Computed values

Q: What does one-shot HSE06 on r2SCAN+rVV10 orbitals and geometries give for the 6-cation-layer CeO$_{2}$(100) slab (fluorite, Fm-3m) in vacuum (+2% in-plane biaxial strain, unpassivated) (remark: not checked against measurements; one-shot gaps come out too wide in this compound; the k-mesh can miss a band edge)?
A: The electron affinity E$_{vac}$ − E$_{C}$ (bulk E$_{C}$, avg. of both faces) is 3.67 eV.

Task: estimate the one-shot HSE06 on r2SCAN+rVV10 orbitals and geometries result for an unsupported 8-cation-layer HfO$_{2}$ ($\bar{1}$01) slab cleaved from the monoclinic P21/c phase (3 HCl(ads) per side per cell, cell area 35 Å²) (remark: not checked against measurements; some molecules are loosely bound and turn easily; sensitive to the arrangement of H; the k-mesh can miss a band edge).
Answer: χ (mean of both faces) 3.70 eV

Q: What does one-shot HSE06 on r2SCAN+rVV10 orbitals and geometries give for a (0001)-cut slab of B4 (wurtzite, P63mc) AlN with 2 cationic layers and vacuum on both sides (2×2 slab, positive and negative faces covered with OH⁻ and H⁺, respectively, at 3 per 33 Å² each) (remark: not checked against measurements; it may have no barrier to the lower form; sensitive to the arrangement of H; only metastable; the k-mesh can miss a band edge)?
A: The electron affinity from the bulk CBM at the positive polar surface is 1.93 eV and the electron affinity from the bulk CBM at the negative polar surface is -0.19 eV.

Q: What does r2SCAN+rVV10 give for a free-standing (100) film of 6 cation layers cut from non-polar orthorhombic (Pbcn) ZrO2 (indexed on a 5.0 × 5.6 × 5.2 Å cell, with 1 × (O replaced by 2 F) on each face per 29 Å² cell) (remark: not checked against measurements; the Pbcn crystal isn't quite a minimum; the k-mesh can miss a band edge)?
A: The electron affinity E$_{vac}$ − E$_{C}$ (bulk E$_{C}$, avg. of both faces) is 3.95 eV.

Task: estimate the one-shot HSE06 on r2SCAN+rVV10 orbitals and geometries result for an unsupported 6-cation-layer Hf$_{0.5}$Zr$_{0.5}$O$_{2}$ (001) slab cleaved from the monoclinic P21/c phase (alternating planes of hafnium and zirconium, uptake of 2 HF per 27 Å² cell on each face) (remark: not checked against measurements; sensitive to the arrangement of H; the k-mesh can miss a band edge).
Answer: electron affinity relative to the lower of the film's two vacuum levels 2.67 eV

Q: What does r2SCAN+rVV10 give for a substrate-free (0001) slab of 4 cation planes cut from hexagonal La$_{2}$O$_{3}$ (space group P-3m1) (indexing cell 3.9 × 3.9 × 6.1 Å, surface cell 2×2, NH$_{3}$ coverage per face: 1 per 53 Å²) (remark: not checked against measurements; sensitive to the arrangement of H; the k-mesh can miss a band edge)?
A: The electron affinity E$_{vac}$ − E$_{C}$ (bulk E$_{C}$, avg. of both faces) is 0.32 eV.